Computed values

Formula; Case; Method; Remark; Result
beta-MoTe2; r2SCAN structure, axes b < a < c; PBEsol + Boltzmann transport with a constant mean free path; "the same calculation in r2SCAN missed its lab check; without dispersion, so weakly bound layers or chains may lie too far apart; so anisotropic that a polycrystal's value can lie far from the mean"; ordinary Hall effect (OHE) coefficient averaged over orientations at 295 K (weak field, negative for electrons) -34.0 ×10⁻¹⁰ m³/C
gaseous Rh(EtCp)(C2H4)⁺; doublet, cation of: (ethylcyclopentadienyl)(ethylene)rhodium; ωB97X-D3(BJ); -; "center-to-ligand d_min(Rh–C) 2.118 Å; longest Rh(center)–C(ligand) distance 2.246 Å; C2H4-Rh-EtCp angle 135 degrees"